| Compound | Space group | System | Functional | Remark | Result |
|---|---|---|---|---|---|
| monoclinic HfO2 | P21/c | Al on Hf's site next to In on Hf's site, charge -2 | r2SCAN | such values missed their lab check | initial-state O 1s binding-energy shift from the perfect crystal (one atom 3.1 Å from the defect's centre, the lower in value of 2 sorts there) -0.68 eV; initial-state O 1s binding-energy shift from the perfect crystal (one atom 3.1 Å from the defect's centre, the higher in value of 2 sorts there) -0.58 eV; initial-state O 1s binding-energy shift from the perfect crystal (one atom 3.3 Å from the defect's centre) -1.16 eV; initial-state O 1s binding-energy shift from the perfect crystal (one atom 3.4 Å from the defect's centre) -0.63 eV; initial-state O 1s binding-energy shift from the perfect crystal (one atom 3.9 Å from the defect's centre, the lower in value of 2 sorts there) -0.70 eV; initial-state O 1s binding-energy shift from the perfect crystal (one atom 3.9 Å from the defect's centre, the higher in value of 2 sorts there) -0.46 eV |
| β-gallium oxide | - | Zr replacing Ga paired with the H interstitial (Zr<sub>Ga</sub>–H<sub>i</sub>), charge state 0, at the Ga site coordinated by 6 O at 1.94–2.07 Å | r2SCAN | such values missed their lab check | initial-state O 1s binding-energy shift from the perfect crystal (mean over 2 atoms 1.8 Å from the defect's centre) -0.12 eV; initial-state O 1s binding-energy shift from the perfect crystal (one atom 2.5 Å from the defect's centre, the lower in value of 2 sorts there) 0.12 eV; initial-state O 1s binding-energy shift from the perfect crystal (one atom 2.5 Å from the defect's centre, the higher in value of 2 sorts there) 0.31 eV; initial-state O 1s binding-energy shift from the perfect crystal (one atom 2.6 Å from the defect's centre) -0.28 eV; initial-state O 1s binding-energy shift from the perfect crystal (one atom 2.8 Å from the defect's centre) -0.06 eV; initial-state O 1s binding-energy shift from the perfect crystal (mean over 2 atoms 3.1 Å from the defect's centre) -0.04 eV |
| ordered Hf<sub>0.5</sub>Zr<sub>0.5</sub>O<sub>2</sub> | #7 | Al replacing Hf paired with W replacing Hf (Al<sub>Hf</sub>–W<sub>Hf</sub>), polar o-phase, (001) planes stacked Hf/Zr/Hf/Zr, q = +1 | r2SCAN | such values missed their lab check | initial-state O 1s binding-energy shift from the perfect crystal (one atom 2.9 Å from the defect's centre, the lower in value of 2 sorts there) 0.73 eV; initial-state O 1s binding-energy shift from the perfect crystal (one atom 2.9 Å from the defect's centre, the higher in value of 2 sorts there) 0.86 eV; initial-state O 1s binding-energy shift from the perfect crystal (one atom 3.2 Å from the defect's centre) -0.09 eV; initial-state O 1s binding-energy shift from the perfect crystal (one atom 3.3 Å from the defect's centre) 0.22 eV; initial-state O 1s binding-energy shift from the perfect crystal (one atom 3.5 Å from the defect's centre) 0.17 eV; initial-state O 1s binding-energy shift from the perfect crystal (one atom 3.6 Å from the defect's centre) 1.44 eV |